Simulation summary

- Al2PN in Cm: GGA-PBEsol volume 14.6 Å³/atom
- CaY2HfAs4 in P2/m, V substituting for Hf, 1 in 4: PET-OMat-S (machine-learned potential) substitution energy E_sub 2.59 eV